The V_In[0] defect (8-fold site) in monoclinic Au4In2Sb [P21/m, #11] (28-atom supercell) was studied in r2SCAN, where its DOS within ~0.4 eV of EF equals 0.367 states/eV per atom.